Computed values

PBEsol on HSE06 geometries run on sinoite (disilicon dinitride oxide), complex formed by antisite nitrogen on the oxygen sublattice and antisite oxygen on the nitrogen sublattice (N(O)–O(N)), defect charge +1, electron spin 1/2, point symmetry ~C1 finished: total net spin on nitrogen atoms = 0.96 electrons, total net spin on oxygen atoms = 0.03 electrons, total net spin on silicon atoms = 0.01 electrons